Calculated properties

| compound | case | method | remark | harmonic O-H stretch wavenumber [cm-1] | O-H bond length [Å] | Bader charge of H [e] |
|---|---|---|---|---|---|---|
| interstitial H in amorphous InGaZnO4 (cooled at 3 K/ps) | charge -1, as a hydroxyl whose O is bonded to Ga at 1.91 Å, Ga at 1.93 Å, with the next O 2.13 Å from H | r²SCAN | a learned potential made the glass; this method's wavenumbers just missed their lab check | 3484 | 0.980 | 0.61 |
| H_i in a-In2O3 | charge +1, as a hydroxyl whose O is bonded to In at 2.14 Å, In at 2.27 Å, In at 2.42 Å, with the next O 1.61 Å from H | r²SCAN | a learned potential made the glass; this method's wavenumbers just missed their lab check | 2749 | 1.015 | 0.62 |
| hydrogen interstitial (H_i) in a-In-Ga-Zn-O with In:Ga:Zn = 4:2:3 | charge -1, as a hydroxyl whose O is bonded to In at 2.24 Å, In at 2.26 Å, In at 2.32 Å, with the next O 1.78 Å from H | r²SCAN | a learned potential made the glass; this method's wavenumbers just missed their lab check | 3355 | 0.984 | 0.59 |
| H_i defect in amorphous In-Zn oxide, cation ratio In:Zn = 1:1 | charge +1, as a hydroxyl whose O is bonded to Zn at 2.13 Å, In at 2.24 Å, In at 2.40 Å, with the next O 1.7 Å from H | r²SCAN | a learned potential made the glass; this method's wavenumbers just missed their lab check | 3200 | 0.990 | 0.59 |
| H_i defect in amorphous In-Ga oxide, cation ratio In:Ga = 1:5 | charge -1, as a hydroxyl whose O is bonded to Ga at 2.03 Å, Ga at 2.05 Å, Ga at 2.18 Å, with the next O 1.87 Å from H | r²SCAN | a learned potential made the glass; this method's wavenumbers just missed their lab check | 3338 | 0.987 | 0.62 |
| interstitial H in amorphous In-Ga-Zn oxide (In:Ga:Zn = 3:1:1) | charge -1, as a hydroxyl whose O is bonded to In at 2.18 Å, In at 2.30 Å, In at 2.42 Å, with the next O 2.05 Å from H | r²SCAN | a learned potential made the glass; this method's wavenumbers just missed their lab check | 3591 | 0.972 | 0.58 |
| hydrogen interstitial (H_i) in a-In-Ga-Zn-O with In:Ga:Zn = 2:1:2 | charge +1, as a hydroxyl whose O is bonded to Ga at 1.98 Å, In at 2.24 Å, In at 2.31 Å, with the next O 1.47 Å from H | r²SCAN | a learned potential made the glass; this method's wavenumbers just missed their lab check | 2430 | 1.031 | 0.64 |
| H_i defect in amorphous In-Zn oxide, cation ratio In:Zn = 1:3 | charge +1, as a hydroxyl whose O is bonded to Zn at 2.01 Å, Zn at 2.01 Å, Zn at 2.04 Å, with the next O 2.02 Å from H | r²SCAN | a learned potential made the glass; this method's wavenumbers just missed their lab check | 3591 | 0.971 | 0.57 |
| H_i defect in amorphous Ga-Zn oxide, cation ratio Ga:Zn = 2:1 | charge +1, as a hydroxyl whose O is bonded to Ga at 1.85 Å, Zn at 2.07 Å, with the next O 1.87 Å from H | r²SCAN | a learned potential made the glass; this method's wavenumbers just missed their lab check | 3494 | 0.976 | 0.61 |
| interstitial H in amorphous In-Ga-Zn oxide (In:Ga:Zn = 1:3:2) | charge +1, as a hydroxyl whose O is bonded to Ga at 2.05 Å, In at 2.28 Å, In at 2.34 Å, with the next O 1.78 Å from H | r²SCAN | a learned potential made the glass; this method's wavenumbers just missed their lab check | 3228 | 0.991 | 0.61 |
| interstitial H in amorphous In-Ga oxide (In:Ga = 1:1) | charge -1, as a hydroxyl whose O is bonded to Ga at 2.13 Å, In at 2.24 Å, In at 2.36 Å, In at 2.57 Å, with the next O 1.62 Å from H | r²SCAN | a learned potential made the glass; this method's wavenumbers just missed their lab check | 2812 | 1.011 | 0.63 |
| interstitial H in amorphous In-Ga-Zn oxide (In:Ga:Zn = 3:1:2) | charge +1, as a hydroxyl whose O is bonded to In at 2.08 Å, In at 2.13 Å, Zn at 2.15 Å, with the next O 1.62 Å from H | r²SCAN | a learned potential made the glass; this method's wavenumbers just missed their lab check | 2920 | 1.005 | 0.63 |
| interstitial H in amorphous In-Ga-Zn oxide (In:Ga:Zn = 1:2:1) | charge -1, as a hydroxyl whose O is bonded to Zn at 1.98 Å, Zn at 2.02 Å, In at 2.24 Å, with the next O 1.62 Å from H | r²SCAN | a learned potential made the glass; this method's wavenumbers just missed their lab check | 3072 | 0.997 | 0.62 |
| hydrogen interstitial (H_i) in a-In-Ga-Zn-O with In:Ga:Zn = 1:4:1 | charge +1, as a hydroxyl whose O is bonded to Ga at 1.91 Å, In at 2.22 Å, Ga at 2.30 Å, with the next O 1.52 Å from H | r²SCAN | a learned potential made the glass; this method's wavenumbers just missed their lab check | 2609 | 1.022 | 0.62 |
| interstitial H in amorphous In-Zn oxide (In:Zn = 1:5) | charge +1, as a hydroxyl whose O is bonded to Zn at 2.02 Å, Zn at 2.03 Å, Zn at 2.06 Å, with the next O 1.87 Å from H | r²SCAN | a learned potential made the glass; this method's wavenumbers just missed their lab check | 3390 | 0.982 | 0.59 |
| H_i defect in amorphous Ga-Zn oxide, cation ratio Ga:Zn = 1:1 | charge +1, as a hydroxyl whose O is bonded to Ga at 1.88 Å, Zn at 2.09 Å, with the next O 1.93 Å from H | r²SCAN | a learned potential made the glass; this method's wavenumbers just missed their lab check | 3476 | 0.978 | 0.61 |